Simulation summary

formula & system & theory & min. optical phonon freq. at Γ (imag. as negative) [cm-1] & mean clamped-ion dielectric constant & experiment \\
\hline
wurtzite AlN & uniaxial strain ε = -3% along [11-20] & PBE & 227.7 & 4.526 & unstrained AlN (P63mc): electronic permittivity = 4.6 \\